First-principles data

With G0W0@r2SCAN (with r2SCAN's spin-orbit coupling added), we obtain for Li$_2$Na$_3$SbO$_5$ (C2/m) a computed G0W0+SOC direct band gap of 5.36 eV and a lowest direct bandgap relative to the fundamental bandgap (one-shot GW with spin-orbit interaction) of 0.35 eV.